r²SCAN run on Co-site Sn at the Σ11 symmetric tilt grain boundary with (113) boundary plane and [1-10] tilt axis in fluorite CoSi2, most open Co substitutional site, solute coverage 1/0.94 nm⁻² (remark: not checked against measurements) finished: segregation energy from a substitutional site in bulk CoSi2 (negative if bound) = -0.62 eV
r²SCAN run on Mo_Si at the CoSi2(111) (Si-terminated)/TaN(0001) (WC-type, N-terminated) coincidence interface, substituting for Si 0.4 Å from the interface plane, one solute atom per 0.86 nm², matched at 7:12 surface cells, rotated by 10.9°, TaN strained by -2.2% and -2.2% (remark: not checked against measurements; an idealized interface, with no sites tried inside the TaN; a lower structure may exist; the clean interface may be only metastable; the solute relaxes over 1 Å off that site) finished: segregation energy from a substitutional site in bulk CoSi2 (negative if bound) = -0.49 eV
RPBE+D4 run on Ti on the Si sublattice at the coincidence interface of Si-terminated CoSi2(111) against a graphene bilayer, a single solute atom per 1.10 nm², 3:7 in-plane cell ratio, misoriented by 10.9°, graphene strained 0.1%/0.1% (remark: not checked against measurements; an idealized interface, with no sites tried inside the graphene) finished: segregation energy from a substitutional site in bulk CoSi2 (negative if bound) (most stable site) = -0.22 eV
r²SCAN run on Cl substituting for Si at the coincidence interface of Si-terminated CoSi2(111) with bcc Ta(110), substituting for Si 1.0 Å from the interface plane, one solute atom per 1.22 nm², matched at 5:8 surface cells, rotated by 24.7°, Ta strained by 0.5% and -1.5% (remark: not checked against measurements; an idealized interface, with no sites tried inside the Ta) finished: segregation energy from a substitutional site in bulk CoSi2 (negative if bound) = -0.55 eV
RPBE run on Ru_Si substitutional defect at the coincidence-site-lattice interface of Si-terminated CoSi2(111) and Ti(0001), 0.86 nm² of interface per solute atom, supercell with 7:12 surface cells, rotation angle 10.9°, in-plane strains in Ti of -2.2% and -2.2% (remark: not checked against measurements; an idealized interface, with no sites tried inside the Ti; the partner has distorted; a lower, rearranged form isn't counted; the interface was relaxed in a higher electronic state) finished: segregation energy from a substitutional site in bulk CoSi2 (negative if bound) (most stable site) = -0.13 eV
RPBE run on Al substituting for Co at the coincidence interface of Si-terminated CoSi2(111) with Si-terminated 3C-SiC(111), one solute atom per 1.10 nm², matched at 9:13 surface cells, rotated by 13.9°, SiC strained by 1.5% and 1.5% (remark: not checked against measurements; an idealized interface, with no sites tried inside the SiC) finished: segregation energy from a substitutional site in bulk CoSi2 (negative if bound) (most stable site) = -0.87 eV